First-principles data

B3LYP-D4/C-PCM predicts that the Si(CH3)(NH2)2-NHSiH3 + 2 HF reaction (aqueous, Si-N cleavage, SiCN cluster model) (3 more waters included explicitly, 1 mol dm⁻³ etchant with its components already associated, proceeds associatively) (remark: this method missed its lab check; probably overstates the barrier, as another protonated group would leave first; ωB97M-V's Si-N barriers are far below those from measured etch rates) has a Gibbs free energy increase at 25 °C between the two points that define the ωB97M-V barrier of 36.8 kJ mol⁻¹.